Calculated properties

With the study of adsorption in HSE06 (starting from r2SCAN's structures), we obtain for the (10-14) surface of CaHfSb2 (R-3m) an adsorption energy of H by HSE06 of 0.53 eV, an adsorption energy of S by HSE06 of -0.70 eV and an adsorption energy of H less that of S by HSE06 of 1.23 eV. With the study of adsorption in HSE06 (starting from r2SCAN's structures), we obtain for the (001) surface of BW₂ (I4/mcm, #140) an adsorption energy of H by HSE06 of -0.94 eV. With the study of adsorption in HSE06 (starting from r2SCAN's structures), we obtain for the (001) surface of GaRu₂Y₂ (Immm, #71) an adsorption energy of H by HSE06 of -0.683 eV. With the study of adsorption in HSE06 (starting from r2SCAN's structures), we obtain for the (101) surface of BMgRu (Pnma, #62) an adsorption energy of H by HSE06 of -0.80 eV. With the study of adsorption in HSE06 (starting from r2SCAN's structures), we obtain for the (130) surface of AlN₂Ti₄ (Cmcm, #63) an adsorption energy of H by HSE06 of -1.20 eV, an adsorption energy of OH by HSE06 of -1.943 eV and an adsorption energy of H less that of OH by HSE06 of 0.74 eV. With the study of adsorption in HSE06 (starting from r2SCAN's structures), we obtain for the (102) surface of NaRh4As3 (P4/mmm) an adsorption energy of H by HSE06 of -0.162 eV. Calculations on the (100) surface of TlNbOBr4 (C2) with the study of adsorption in HSE06 (starting from r2SCAN+rVV10's structures) yield an adsorption energy of H by HSE06 of 0.35 eV. Calculations on the (110) surface of GaO₆Y₃ (Cmc2₁, #36) with the study of adsorption in HSE06 (starting from r2SCAN's structures) (remark: at this coverage) yield an adsorption energy of H by HSE06 of 1.10 eV. With the study of adsorption in HSE06 (starting from r2SCAN's structures), we obtain for the (312̄) surface of Ni₄O₅Zn (C2/m, #12) an adsorption energy of H by HSE06 of 1.01 eV. Calculations on the (101̄) surface of RbSb₂Se₄ (P1̄, #2) with the study of adsorption in HSE06 (starting from r2SCAN+rVV10's structures) yield an adsorption energy of H by HSE06 of 0.76 eV. Calculations on the (110) surface of NZr₂ (P4₂/mnm, #136) with the study of adsorption in HSE06 (starting from r2SCAN's structures) yield an adsorption energy of H by HSE06 of -1.25 eV, an adsorption energy of Cl by HSE06 of -3.35 eV and an adsorption energy of H less that of Cl by HSE06 of 2.11 eV. Calculations on the (021) surface of In₃Pd₄Sr₂ (Cmce, #64) with the study of adsorption in HSE06 (starting from r2SCAN's structures) yield an adsorption energy of H by HSE06 of -0.47 eV, an adsorption energy of S by HSE06 of -2.074 eV and an adsorption energy of H less that of S by HSE06 of 1.61 eV. Calculations on the (201) surface of MgS₄Zr₂ (Cmmm, #65) with the study of adsorption in HSE06 (starting from r2SCAN's structures) yield an adsorption energy of H by HSE06 of 0.07 eV. Calculations on the (001) surface of AuNb₂Ta (Cmmm, #65) with the study of adsorption in HSE06 (starting from r2SCAN's structures) yield an adsorption energy of H by HSE06 of -0.72 eV, an adsorption energy of CH3 by HSE06 of 1.25 eV and an adsorption energy of H less that of CH3 by HSE06 of -1.97 eV. Calculations on the (101) surface of Al₃NiY (Pnma, #62) with the study of adsorption in HSE06 (starting from r2SCAN's structures) yield an adsorption energy of H by HSE06 of -0.727 eV, an adsorption energy of CO by HSE06 of -2.21 eV and an adsorption energy of H less that of CO by HSE06 of 1.48 eV. With the study of adsorption in HSE06 (starting from r2SCAN+rVV10's structures), we obtain for the (0001) surface of Bi2GeTe4 (R-3m) an adsorption energy of H by HSE06 of 1.30 eV.